Simulation summary

SOGGA gives Ni2ZrGe2 (space group I4/mmm) a c-axis resistivity scaling figure of merit (ρ0λ) of 7.964 10⁻¹⁶ Ω m².
r²SCAN predicts that Sr2ZnAgP2 (space group P-6m2) has a c-axis resistivity scaling figure of merit (ρ0λ) of 80.36 10⁻¹⁶ Ω m².
r²SCAN predicts that Ca2Cu3Sn (space group R-3m) (on the lattice of Ca2Pt3Sn) has a c-axis resistivity scaling figure of merit (ρ0λ) of 11.76 10⁻¹⁶ Ω m².
r²SCAN gives RhPt (space group P4/mmm) a c-axis resistivity scaling figure of merit (ρ0λ) of 3.213 10⁻¹⁶ Ω m².
r²SCAN gives LaPt2Zn3 (space group P6/mmm) a c-axis resistivity scaling figure of merit (ρ0λ) of 6.304 10⁻¹⁶ Ω m².
r²SCAN predicts that Y3Ru2Ni (space group P4/mmm) has a c-axis resistivity scaling figure of merit (ρ0λ) of 12.45 10⁻¹⁶ Ω m².
PBEsol gives Nb2CuCS2 (space group P3m1) a c-axis resistivity scaling figure of merit (ρ0λ) of 74.54 10⁻¹⁶ Ω m².
r²SCAN predicts that Zr2Rh3Si (space group R-3m) has a c-axis resistivity scaling figure of merit (ρ0λ) of 7.546 10⁻¹⁶ Ω m².